Simulation summary

| Formula | Space group | System | Functional | Remark | Net magnetic moment [μB per atom] |
|---|---|---|---|---|---|
| Mn2Cd2AsPI2 | P3m1, #156 | periodic 2/2 multilayer | PBEsol | doubtful: differences from other cells or methods may come from unequal k-meshes, smearings or other settings | 1.05 |
| TiVO4 | P-421m, #113 | periodic 2/2 multilayer | PBEsol | - | 0.17 |